DFT (r2SCAN) gives Ca2HfZrSb4 (P2/m) an energy of formation of -0.95 eV per atom.
r2SCAN+D3(BJ) predicts that HfCu2MgTe4 (I-42m) has an energy of formation of -0.48 eV per atom.
DFT (r2SCAN) gives ordered Ge0.875Si0.125 (R3m) an energy of formation of 0.01 eV per atom.
rVV10 predicts that Ge3SSeTe4 (P3m1) has an energy of formation of 0.01 eV per atom.
DFT (r2SCAN) predicts that YLiTe2 (I41/amd) has an energy of formation of -1.53 eV per atom.
DFT (LDA) predicts that ZrSi3C4 (P-4m2) (remark: doubtful: it includes the strain energy of another functional's geometry) has an energy of formation of -0.05 eV per atom.
hybrid DFT (HSE06) gives YMg6Ca (P4/mmm) an energy of formation of -0.05 eV per atom.
hybrid DFT (HSE06) gives TaV2TiC4 (Pmm2) an energy of formation of -0.71 eV per atom.